Calculated properties

With r2SCAN, we obtain for ScRhZn₁₁ (C2/m, no. 12) a Re ε_r at 633 nm wavelength of -6.1 and an imaginary part of the dielectric constant at a wavelength of 633 nm of 18.
Calculations on ScZr₃Rh₁₂ (P4/mmm, no. 123) with r2SCAN yield a Re ε_r at 633 nm wavelength of -13 and an imaginary part of the dielectric constant at a wavelength of 633 nm of 23.